Calculated properties

Within r2SCAN meta-GGA, monoclinic LaY₂Co₄Pb₂ (C2/m, no. 12) is found to have a Pb-site bond length averaged over the 5 nearest neighbours of 2.709 Å.